Calculated properties

With LDA, we obtain for tetragonal O6PbSnTi2 in P4/mmm a volume of 11.7 Å³/atom.